When Ga4PAsSb2 in Cm is calculated with PBEsol, the lowest optical phonon at the zone centre (negative if imaginary) is 44.45 cm⁻¹.
When orthorhombic ordered NiGe0.5Si0.5 in #31 is calculated with PBE, the lowest optical phonon at the zone centre (negative if imaginary) is 118.6 cm⁻¹.
When orthorhombic CuAl5 in #65 is calculated with PBEsol, the lowest optical phonon at the zone centre (negative if imaginary) is 92.95 cm⁻¹.
When rhombohedral ScZnInO4 in #160 is calculated with PBE, the lowest optical phonon at the zone centre (negative if imaginary) is 78.89 cm⁻¹.
We ran PBE on rhombohedral ordered Ga0.8Al0.2Sb in #160 and found that its lowest optical phonon at the zone centre (negative if imaginary) is 31.61 cm⁻¹.
We ran PBEsol on orthorhombic ordered Ga0.6Al0.4As0.2Sb0.8 in #44 and found that its lowest optical phonon at the zone centre (negative if imaginary) is 44.99 cm⁻¹.
We ran PET-OMat-S+D3(BJ) (machine-learned potential) on monoclinic In5GaTe3Se3 in #8 and found that its lowest optical phonon at the zone centre (negative if imaginary) is 30.45 cm⁻¹.
We ran MACE-MPA-0 (machine-learned potential) on tetragonal CsFe2SiAs in #107 and found that its lowest optical phonon at the zone centre (negative if imaginary) is 63.63 cm⁻¹.
When trigonal SrCdAlSi2 in #156 is calculated with PBE, the lowest optical phonon at the zone centre (negative if imaginary) is 72.38 cm⁻¹.
We ran PET-OMat-S (machine-learned potential) on rhombohedral CoCuSi4 in #166 and found that its lowest optical phonon at the zone centre (negative if imaginary) is 89.80 cm⁻¹.
We ran PET-OMAD-S (machine-learned potential) on monoclinic AuCu2Sn3 in #12 and found that its lowest optical phonon at the zone centre (negative if imaginary) is 35.84 cm⁻¹.
When Fe5Co2Ni3 in P2/m is calculated with EAM (force field), the lowest optical phonon at the zone centre (negative if imaginary) is 63.97 cm⁻¹.